First-principles data

formula	space group	case	method	remark	result
bare zinc-blende ZnS(110)	-	C atom (bonded to H and 2 C) of intact adsorbed acetylacetone (enol), adsorbate coverage of 0.82 per nm²	HSE06 ΔSCF on r²SCAN+rVV10 geometries	not checked against measurements; less sure, as electrons probably drifted into a level that the hole pulls down	C 1s binding energy shift relative to C bonded to H and 2 C in gas-phase acetylacetone 0.50 eV
aqueous conversion of [Zr(P2O7)(H2O)6] (square antiprismatic, singlet, ligand bound by 2 phosphoryl O) to [Zr(HP2O7)(OH)(H2O)4] (pentagonal bipyramidal, singlet, ligand bound by 2 phosphoryl O, protonated at phosphoryl O)	-	balanced by liquid water; ligand, in any protonation state: pyrophosphate	LC-ωPBE-D3(BJ)/SMD//B3LYP-D4 with no outer waters	not checked against measurements	ΔG°(25 °C) -20.5 kJ/mol
Ru	P6_3/mmc, No. 194	bound vacancy–sulfur pair, S adjacent to 9 Ru	r2SCAN	-	d_min(S-Ru) 2.35 Å; distance from S to the nearest ideal Ru lattice site (vacant) 0.49 Å
In-Ga-O in the amorphous phase (In:Ga at. ratio 1:1)	-	O atom (bonded to 3 In; 3.03 Å from the defect) at an O vacancy with one H 2.6 Å away (charge -1; as H on metal; the missing O was bonded to 2 In and 1 Ga; the metals nearest to the vacant site are Ga at 1.6 Å, In at 1.9 Å, In at 2.0 Å, Ga at 3.6 Å and In at 3.7 Å)	r2SCAN	not checked against measurements; a learned potential made the glass; metals trap two of the electrons, and in HSE06 such forms are almost never as stable as charge +1; without the cell's charged background, about 0.2 eV higher per unit of positive charge; with the core hole its sign may differ	O 1s binding energy shift without final-state effects, relative to the O average in the defect-free film -0.45 eV; initial-state ΔBE(O 1s) vs. the same atom without the defect 0.02 eV
surface reaction BOC(CH3)(CHC(CH3)(O))(ads) → acac(ads) + B(ads) on Pt(111)	-	acac: acetylacetonate	harmonic transition-state theory on rev-vdW-DF2	this method missed its lab check on barriers	log10 kf(200 °C) in s⁻¹ -3.9; log10 kf(300 °C) in s⁻¹ -0.8; log10 kf(400 °C) in s⁻¹ 1.4; log10 kb (s⁻¹ per site, unit coverages) at 300 °C 11.4
gas-phase dissociative electron attachment e⁻ + Hf(NMe2)(OEt) → Hf(OEt) + NMe2⁻	-	-	CCSD(T)//ωB97X-D3(BJ)	not checked against measurements	thermochemical threshold at 0 K 3.46 eV
protolysis reaction ReF6(g) + (CH3)2NNH2(g) → Re(CH3N(CH3)NH)F5(g) + HF(g)	-	-	r²SCAN-D4//ωB97X-D3(BJ)	the same calculation in ωB97M-V missed its lab check on transition metals' reaction enthalpies; strong spin-orbit coupling is left out	molar reaction enthalpy ΔrH at T = 298 K -86.2 kJ/mol
aqueous [Cu(C6H5O3)(H2O)]	-	distorted T-shaped, singlet, ligand bound by 1 carbonyl O and 1 phenolic O; ligand, in any protonation state: maltolate	ωB97M-V/SMD//B3LYP-D4 with no outer waters	-	net atomic charge of copper from intrinsic atomic orbitals 0.72 e; intrinsic atomic orbital charge on the maltolate ligand -0.82 e; intrinsic atomic orbital (IAO) charge of the aqua ligand 0.10 e; maximum hydrogen IAO charge 0.442 e
near-interface N vacancy complexed with 2 F atoms for Si3N4 on the polar faces of GaN	-	1.4 Å from the Si3N4/Ga-face GaN(0001) interface (interface 1), on the GaN side	HSE06	one site in one model; the defect moves or rebonds away from this site; this method missed its lab check	isotropic 69Ga hyperfine splitting constant of the atom bearing the most spin density, in the 0 charge state 1604.8 MHz
C	Fd-3m, No. 227	complex formed by S at a substitutional site and interstitial H, defect charge +1, point group C3v	RPBE at r²SCAN's lattice	-	H-S bond distance at the defect site 1.288 Å
In-Ga-Zn oxide (amorphous, 1:2:1 metal atomic ratio)	-	Zn atom (bonded to 4 O; 3.88 Å from the defect) at interstitial H (charge +1; as a hydroxyl; nearest metals Zn at 2.2 Å, Zn at 2.6 Å, Ga at 2.7 Å, Ga at 2.8 Å and In at 2.9 Å)	HSE06 on r²SCAN geometries	such values missed their lab check; a learned potential made the glass	electric quadrupole interaction constant C_Q(⁶⁷Zn) 17.7 MHz
Ga-Zn-O in the amorphous phase (Ga:Zn at. ratio 2:1)	-	O atom (bonded to 3 Ga; 3.20 Å from the defect) at interstitial H (charge +1; as a hydroxyl; nearest metals Ga at 2.3 Å, Ga at 2.5 Å, Ga at 2.5 Å, Ga at 2.7 Å and Zn at 2.8 Å)	LAK on r²SCAN geometries	such values missed their lab check; a learned potential made the glass; includes a lasting rearrangement of the glass	electric quadrupole coupling constant C_Q of the O-17 nucleus 5.92 MHz
SiO2(101) (α-cristobalite, single SiOH: 4.9 nm⁻²)	-	Ni atom (in a molecule with no bond to the surface; bonded to 4 O) of intact adsorbed Ni(acac)2, adsorbate coverage of 0.61 per nm²	r²SCAN ΔSCF on r²SCAN+rVV10 geometries	not checked against measurements; less sure for a transition metal in a compound	core-level Ni 2p3/2 binding-energy shift (relative to Ni bonded to 4 O in gaseous Ni(acac)2) 0.77 eV; initial-state part of the Ni 2p3/2 shift (relative to Ni bonded to 4 O in gaseous Ni(acac)2) 1.23 eV; final-state (screening) part of the Ni 2p3/2 shift (relative to Ni bonded to 4 O in gaseous Ni(acac)2) -0.46 eV
monoclinic ZrO2	P21/c	N on O's site next to Y on Zr's site, charge +3, spin 1/2, on the O site with 3 Zr at a mean 2.09 Å, about C1 symmetry, nucleus: Zr with 7 O at 2.02 to 2.31 Å and 1 N at 2.62 Å, 2.62 Å from the atom with the most spin	r²SCAN on HSE06 geometries	the isotropic part is numerically unsure by about 3 MHz; the isotropic part lacks core polarization; in a test radical the isotropic part was over 25% off the all-electron value	⁹¹Zr Fermi contact term A_iso -9.72 MHz
hydroxylated wurtzite ZnO(0001), with 5.6 bridging OH per nm²	-	C atom (in C2H6InO; bonded to 3 H and C) of the adsorbed product of the step O-InEt2* + H2O → O-InEt(OH)* + C2H6 (earlier: InEt3 binds at O-H and loses Et as C2H6), coverage 0.92 per nm²	r²SCAN+rVV10	the slab has an unscreened polarization field; the product may have lower forms	interatomic distance between bonded C and H atoms 1.09 Å; d(C–C) 1.53 Å; height above the topmost non-hydrogen atom of the adsorbate-free surface 4.0 Å
Pb2ZrTiO6	R3m, No. 160	Bi at the Ti position, Δμi = 0 for all elements, relative to the elemental phases	r²SCAN with HSE06 band edges	not checked against measurements	formation energy with the Fermi level at midgap 7.67 eV; most stable charge state with the Fermi level at midgap -1 e
AlAs	F-43m, No. 216	Al recoil, 4-fold coordinated by As, 144 atoms in the cell, 0 K, knock-on direction ≈3° from [111] and 3° from an outward bond vector, As atom 2.5 Å ahead and 0.1 Å off that line, one run with recoil energy 24.8 eV	PBEsol on r²SCAN geometries	not checked against measurements	max. PE over trajectory frames (perfect lattice taken as zero) 17.57 eV
the aqueous cleavage of the Si-H bond of Si(OH)3-H by OH⁻ with N(CH3)4⁺	-	3 further explicit waters, etchant at 1 mol/L, its parts already together, an alternative to the lowest path found, associative path	LC-ωPBE-D3(BJ)/SMD//B3LYP-D4	this method missed its lab check	Δ‡G at 25 °C (greatest increase from the reactants or any preceding local minimum) 58.1 kJ/mol
O-covered ZrN(100) at a coverage of 9.5 O atoms/nm², starting from the clean surface	-	removal of one surface atom as Zr(g), 0.84 nm² slab cell	RPBE//r²SCAN+rVV10	not checked against measurements; a rebuilt layer, which a real surface needn't reach; an upper bound; the slab may be too thin	energy cost of removal at the easiest site found, with any ligands abstracted from the surface 9.39 eV
In-Zn-O in the amorphous phase (In:Zn at. ratio 1:5)	-	O vacancy with one H 2.7 Å away (charge 0; as H on metal; the missing O was bonded to 1 In and 2 Zn; the metals nearest to the vacant site are In at 1.7 Å, Zn at 2.2 Å, Zn at 2.5 Å, Zn at 2.6 Å and Zn at 3.1 Å)	HSE06 on r²SCAN geometries	not checked against measurements; a learned potential made the glass; this form is never the stable one in HSE06	second-moment width √M2 of the full In, Ga and H ESR hyperfine envelope 477.6 mT; root-mean-square width of the entire electron spin resonance spectrum arising from indium, gallium and hydrogen hyperfine interactions (neglecting the nucleus that broadens it most) 2.1 mT; spin delocalization (participation ratio, fraction of the ~150-atom cell) 0.035
bare GaN(10-10) surface	-	reaction NH3(g) → NH2* + H* (dissociative adsorption; NH2 goes to the In atom and H to the N atom) at two bonded surface atoms (bare In and bare N), in-plane supercell area 1.32 nm²	RPBE//r²SCAN+rVV10	not checked against measurements	adsorption energy before reaction (negative if bound) -1.11 eV; reaction energy from separated reactants to product -1.53 eV
transition state of the gas-phase ligand exchange Zr(N(CH3)2)4 + BH3 → ZrH(N(CH3)2)3 + BH2N(CH3)2	-	step 2 of the 2-step path with 2S+1 = 1	ωB97X-D3(BJ)	-	Zr–N distance (bond broken in the reaction) 3.69 Å; Mayer bond order (MBO) of the Zr–N bond cleaved during the reaction 0.00; B–H distance (bond broken in the reaction) 2.02 Å; Mayer bond order (MBO) of the B–H bond cleaved during the reaction 0.16; Zr-H bond distance (bond that forms during the reaction) 1.90 Å; Zr-H Mayer bond order (bond formed by the reaction) 0.81
added fluorine atom in amorphous W2C	-	lowest-energy site, averaged over cells	r2SCAN	a most stable site has a host atom moved to another place, and a lower one may have been missed; a learned potential made the glass	dNN of F 2.15 Å; CN of F 4
ScAl	Pm-3m	W migration by the vacancy mechanism, starting from W on Sc's site and a vacancy of Sc, whose lowest pair has W moved to Al's site	optB86b-vdW on r²SCAN geometries	the same calculation in r2SCAN missed its lab check	diffusion activation energy at constant vacancy concentration 1.27 eV